First-principles data

[MACE-MPA-0 (machine-learned potential)] Mg2CdZnO4 in No. 99, +0.8% [110] uniaxial strain: mean atomic volume = 11.1 Å³ per atom
[PBE] Rb4ZrSe4 in No. 215, biaxially strained by -1% in the (110) plane: calculated band gap E_g = 2.72 eV
[rev-vdW-DF2] In4C2Ge in No. 160: heat of formation = 0.80 eV atom⁻¹
[GW (G0W0 from PBE)] K2PtC2 in No. 164, biaxially strained by +4.5% in the (11-20) plane: calculated smallest direct gap = 1.894 eV